{"compound": "CsHgSb", "space_group": "No. 160", "method": "HSE06", "remark": "doubtful: it includes the strain energy of another functional's geometry", "formation energy [eV/atom]": -0.39}